{"formula": "LaRu4Cu3O12", "sg": "Im-3", "case": "N substituting for O, 1 in 24", "xc": "SG4", "density of states within about 0.4 eV of the Fermi level [states/eV per atom]": 0.724}
{"formula": "orthorhombic intermetallic MnFe5Co2", "sg": "Cmm2, #35", "case": "(010) surface, 7.9 Å film", "xc": "PBEsol", "remark": "doubtful", "density of states within about 0.2 eV of the Fermi level [states/eV per atom]": 1.150, "spin polarisation near the Fermi level [%]": -30.06, "largest spin moment on one atom [μB]": 2.726}
{"formula": "monoclinic intermetallic Co2Cu2Ni", "sg": "C2/m, #12", "xc": "r2SCAN", "density of states within about 0.4 eV of the Fermi level [states/eV per atom]": 0.727, "spin polarisation near the Fermi level [%]": -61.53, "shear modulus (Hill average) [GPa]": 64.75, "Young's modulus (Hill average) [GPa]": 174.2, "largest spin moment on one atom [μB]": 1.990, "energy of mixing from Co4Ni and Cu4Ni in the I4/m structure [meV/atom]": 95.39}
{"formula": "tetragonal Sr2MgIr4Ge3 (strontium magnesium iridium germanide)", "sg": "P-4m2, #115", "xc": "MS-PBEl", "density of states within about 0.4 eV of the Fermi level [states/eV per atom]": 0.367}
{"formula": "In6PSb5", "sg": "C2/m", "case": "(100) surface, 12.9 Å film", "xc": "r2SCAN", "surface energy [J/m²]": 0.4}
{"formula": "TaNb3Ir5", "sg": "Imm2", "xc": "r2SCAN", "formation energy [eV per atom]": -0.6}
{"formula": "monoclinic ZnYInGeN4", "sg": "C2, #5", "xc": "PBEsol", "volume [Å³ per atom]": 14}
{"formula": "Ta5Al3", "sg": "Fmmm", "case": "neutral Ta vacancy (11-fold site), 32-atom cell, Al-rich", "xc": "HSE06", "remark": "doubtful: it includes the strain energy of another functional's geometry", "formation energy [eV]": 2.8}
{"formula": "tetragonal ordered Hf0.25Zr0.25Ti0.5N", "sg": "P4mm, #99", "case": "(110) surface, 6.6 Å film", "xc": "LDA", "work function [eV]": 2.7}
{"formula": "TiCrMnAl", "sg": "F-43m", "case": "(110) surface, 4.2 Å film", "xc": "PBEsol", "density of states within about 0.2 eV of the Fermi level [states/eV per atom]": 1.104, "spin polarisation near the Fermi level [%]": -46.12, "largest spin moment on one atom [μB]": 2.494}
{"formula": "HfZrAsP", "sg": "P-6m2", "xc": "optB88-vdW", "density of states within about 0.4 eV of the Fermi level [states/eV per atom]": 0.288}
{"formula": "cubic La3CrO (lanthanum chromium oxide)", "sg": "Pm-3m, #221", "xc": "PBEsol", "bulk modulus [GPa]": 65}
{"formula": "tetragonal ordered Ba0.75Ca0.25Se", "sg": "P4/mmm, #123", "case": "neutral vacancy on the Ba sublattice (site 1 of 2), 32-atom cell", "xc": "r2SCAN", "remark": "doubtful: the moment doesn't fit the electron count, so bands are partly filled on this k-mesh", "net spin moment of the cell [μB]": 1.486, "largest spin moment on one atom [μB]": 0.135}
{"formula": "Ge8S3Te5", "sg": "Pm", "case": "neutral Ge-on-S antisite (site 1 of 3), 32-atom cell", "xc": "PBEsol", "theoretical gap between filled and empty levels [eV]": 0.000}
{"formula": "NbW3Se5Te3", "sg": "P3m1", "case": "Br substituting for Se (site 3 of 5), 1 in 15", "xc": "HSE12s", "density of states within about 0.4 eV of the Fermi level [states/eV per atom]": 0.346}
{"formula": "monoclinic SrMg2Ti2O7 (strontium magnesium titanium oxide)", "sg": "Cm, #8", "xc": "SevenNet-l3i5 (machine-learned potential)", "volume [Å³ per atom]": 12}
{"formula": "HgCr2Se4", "sg": "Fd-3m", "case": "neutral Se vacancy, 28-atom cell, from the pure elements", "xc": "PET-OMat-S (machine-learned potential)", "formation energy [eV]": 1.7}
{"formula": "trigonal Cs2BiF6 (cesium bismuth fluoride)", "sg": "P-3m1, #164", "case": "(10-10) surface, 16.8 Å film", "xc": "PET-MAD-S 1.6 (machine-learned potential)", "surface energy [J/m²]": 0.2}
{"formula": "InSbO3", "case": "Ge substituting for In in a sheet, 1 in 6", "xc": "WC", "substitution energy [eV]": 1.6}
{"formula": "Sc6RuP2", "sg": "P31m", "case": "Zr substituting for Sc (11-fold site), 1 in 18", "xc": "r2SCAN", "substitution energy [eV]": -0.1}
{"formula": "orthorhombic intermetallic Y2In3", "sg": "Fdd2, #43", "case": "Ga on the In site (11-fold site), 1 in 18", "xc": "PBEsol", "substitution energy [eV]": -0.1}
{"formula": "orthorhombic ordered Si0.5Sn0.5", "sg": "Pmna, #53", "case": "(100) surface, 8.3 Å film, hydrogen-capped", "xc": "HSEsol+SOC", "theoretical band gap [eV]": 1.3}
{"formula": "hexagonal intermetallic Au7Cu2", "sg": "P-62m, #189", "case": "(10-10) surface, 13.3 Å film", "xc": "vdW-DF-cx", "work function [eV]": 5.2}
{"formula": "tetragonal ZrSnO4 (zirconium tin oxide)", "sg": "I-4m2, #119", "xc": "r2SCAN", "volume [Å³ per atom]": 14}